Calculated properties

At the PET-MAD-S 1.6 (machine-learned potential) level, ScAuGa (Pnma) shows a volume of 18.2 Å³ per atom.
At the DFT (PBEsol) level, As at the S position (AsS) (site 2 of 2) in a sheet of Mo2S2SeTe (12.5% As) (remark: doubtful) shows a work function of 4.99 eV.
According to PET-OMat-S (machine-learned potential), AlRuCoNb2 (C2/c) has a bulk modulus of 186 GPa.
According to vdW-DF3-opt2, Al substituting for Sn in Ba3Rh4Sn4 (I-42m) (1 in 12) (remark: doubtful: it includes the strain energy of another functional's geometry) has a substitution energy of 0.27 eV.
According to r2SCAN meta-GGA, SnGa2MgAs4 (I-42m) has a lattice constant a of 5.840 Å and a lattice constant c of 11.77 Å.
According to DFT-LDA, a (11-20)-oriented surface of ZnCd3S2Te2 (P3m1) (10.7 Å film) has an electron affinity of 4.45 eV.
According to DFT (PBEsol), a (110)-oriented surface of Pt2YBa (P4/mmm) (5.0 Å film) has a surface energy of 0.74 J/m².
At the DFT-LDA level, a (110)-oriented surface of RuAsSe (P2_1/c) (8.2 Å film) (remark: doubtful: the gap is so narrow that the bands may be crossed or inverted) shows a calculated smallest direct gap of 0.254 eV.
According to r²SCAN+SOC, Co3Si2Ge (P-3m1) has a magnetic moment of 0.46 μB per atom.
According to SCAN, Sb at the Ge position (SbGe) in MgPt7Ge2Bi2 (Fmmm) (1 in 4) has a density of states within about 0.4 eV of the Fermi level of 0.506 states/eV per atom.
According to r2SCAN meta-GGA, CaMg3Cu3 (P63/m) has a lattice constant a of 8.583 Å, a lattice constant c of 4.244 Å, a density of 3.724 g/cm³, a mean distance to the nearest neighbour of 2.637 Å and a shortest distance between two atoms of 2.510 Å.
At the HISS level, the (010) surface of Sr3Mg2Al4 (C2/m) (9.6 Å film) (remark: doubtful: it includes the strain energy of another functional's geometry) shows a surface energy of 0.71 J/m².